orthorhombic CaPtGa [Pnma]
functional: r2SCAN meta-GGA
elastic constant (C11): 119 GPa
elastic constant (C12): 69.0 GPa
elastic constant (C13): 68.7 GPa
elastic constant (C22): 126 GPa
elastic constant (C23): 92.6 GPa
elastic constant (C33): 129 GPa

YAlTe3 [Ama2]
functional: r²SCAN+rVV10
remark: elastically unstable
elastic constant (C11): 63.1 GPa
elastic constant (C12): 9.7 GPa
elastic constant (C13): 13.8 GPa
elastic constant (C22): 20.1 GPa
elastic constant (C23): 4.5 GPa
elastic constant (C33): 53.7 GPa

rhombohedral Sc₄Ru₂CuZn [R-3m]
functional: r2SCAN meta-GGA
elastic constant (C11): 183 GPa
elastic constant (C12): 93.0 GPa
elastic constant (C13): 88.1 GPa
elastic constant (C33): 188 GPa
elastic constant (C44): 41.2 GPa
elastic constant (C14): -6.3 GPa

Ni3PtTe8 [C2/m]
functional: r²SCAN+rVV10
elastic constant (C44): 49.0 GPa
elastic constant (C55): 20.7 GPa
elastic constant (C66): 20.0 GPa
elastic constant (C15): -0.7 GPa
elastic constant (C25): 12.1 GPa
elastic constant (C35): -11.8 GPa